Calculated properties

formula, system, functional, remark, result
"freestanding HfO₂ membrane with (101) faces and 8 cation layers, derived from the polar oIII polymorph (Pca2_1)", "polar direction [001], 1×2 periodicity, adsorbed F⁻ (positive face) and F substituting for lattice O (negative face), each at 1 per 73 Å² cell", r2SCAN+rVV10, not checked against measurements; the k-mesh can miss a band edge, ionisation energy (polarization's positive face) 5.59 eV; ionisation energy (polarization's negative face) 7.07 eV; electron affinity (polarization's positive face) 2.42 eV; electron affinity (polarization's negative face) 3.90 eV; calculated band gap (counting any surface states) 3.17 eV
elementary step W(CO)₆* + * → W(CO)₅* + CO* on W(110), -, rev-vdW-DF2, "this method missed its lab check; the path may rise further; only an estimate, as no saddle converged", activation barrier from the adsorbed reactant 0.38 eV; energy of the transition state relative to the gas-phase reactant 0.00 eV